First-principles data

Within GGA-PBE, a (110) thin film of boron phosphide (BP) (roughly 10 angstroms thick) is found to have an IP of 5.6 eV.
The (11-20) surface plane of CsLuS2 (P63/mmc, No. 194) (slab thickness = 3.9 Å) was studied in HSE06@PBE, where its IP equals 5.8 eV.
Within DFT-LDA, the (0001) surface of α-Ga2O3 (R-3c) (6.7 Å film) is found to have an IP of 7.6 eV.
A sheet of ZnPS3 (C2/m) (1 layer) was studied in PBEsol+D3, where its IP equals 6.0 eV.
The (010) surface plane of RbTlTe (Pnma, No. 62) (slab thickness = 5.1 Å) was studied in BLYP+D3(BJ), where its IP equals 2.2 eV.
Within HSEsol, an isolated sheet of Hf2ZrS6 is found to have an IP of 6.9 eV.
Within r2SCAN meta-GGA, the (110) surface of tetragonal BaO2 (I4/mmm) (13.3 Å film) is found to have an IP of 3.4 eV.
A sheet of CdCl2 (R-3m) (2 layers) was studied in r2SCAN+D3(BJ), where its IP equals 8.4 eV.